With r²SCAN, we obtain for hexagonal perovskite Ba$_5$Nb$_4$O$_{15}$ a maximum directional lattice thermal conductivity at 300 K from the Boltzmann transport equation with r2SCAN of 2.92 W/(m K).
Calculations on Cs$_{16}$Pb$_4$Hf$_3$O$_{12}$ in P$\bar{4}$3n, cubic with HSE06 yield a volume of 30.9 Å^3/atom.
Calculations on HgZn$_2$S$_3$ in Fdd2, orthorhombic with r²SCAN yield a volume of 21.5 Å^3/atom.
With r²SCAN, we obtain for Zn$_5$As$_2$S$_{10}$ in C222, orthorhombic a volume of 21.6 Å^3/atom.
Calculations on Cs$_6$Cr$_7$Te$_{10}$ in Amm2, orthorhombic with r²SCAN yield a volume of 38.1 Å^3/atom.
With r²SCAN, we obtain for BaCaGa$_4$ in P6/mmm, hexagonal a bulk modulus B$_0$ of 45 GPa.
Calculations on Ba$_7$Zn$_6$Hf$_4$O$_{21}$ in F$\bar{4}$3m, cubic with r²SCAN yield a volumetric mass density of 7.00 g/cm3, an E$_{hull}$ (compound itself excluded from the hull) of 78 meV atom⁻¹ and an E$_{coh}$ of 5.66 eV atom⁻¹.
Calculations on FePdPtTiO$_6$ in Cccm, orthorhombic (double counting: following, bands: pbesol, kelvin: 600, wavelength: 633) with PBEsol+DMFT at 600 K with no U on the anions (remark: as a metal, which may be false) yield an E$_g$ (paramagnetic, DMFT optics) of 0.0 eV, a DMFT reflectance at 633 nm of 30 %, a DMFT absorption coefficient at 633 nm of 14.7 per μm, a ratio of DMFT to DFT optical spectral weight up to 0.5 eV of 18 %, an α$_{sol}$ (flat metal surface, DMFT) of 71 % and a DMFT luminous transmittance of a 10 nm thick metallic film of 54 %.